First-principles data

1. In₂NAs in P3m1: PET-MAD-S 1.6 (machine-learned potential) lowest q = 0 optical phonon frequency ν_opt (minus sign if imaginary) 34.43 cm-1
2. BaSrPI in R3m: DFT (PBEsol) lowest q = 0 optical phonon frequency ν_opt (minus sign if imaginary) 58.57 cm-1